Calculated properties

rhombohedral beryllium mercury zinc telluride BeHg2Zn2Te5 (No. 160) by DFT (PBE) (remark: doubtful: the gap is so narrow that the bands may be crossed or inverted) -> calculated minimum direct band gap 0.037 eV
hexagonal indium scandium sulfide InScS3 (10-10) surface (No. 194), 10.8 Å slab by DFT (PBE) -> calculated energy gap 0.97 eV